DFT results

According to DFT-r2SCAN, the (11-20) surface plane of BaCuTeO6 (space group P312, trigonal) (7.7 Å slab) has a mean nearest-neighbour (NN) spacing of 1.927 Å, a height difference between the highest and lowest nuclei in the film of 7.324 Å and a shortest interatomic distance d_min of 1.749 Å.